Simulation summary

Q: What does DFT (LDA) give for AlTaC2 [#186]?
A: The mean electron effective mass is 0.43 electron masses.

Task: estimate the PW91 result for BaNi2N2O8 [#148].
Answer: mean electron effective mass 7.00 electron masses

Q: What does WC give for LiScSe2 [#33] (on the lattice of LiInSe2)?
A: The mean electron effective mass is 2.85 electron masses.

Q: What does DFT-PBEsol give for ordered In0.8Ga0.2P [#44] (-1.5% uniaxial strain along [001])?
A: The mean electron effective mass is 0.06 electron masses.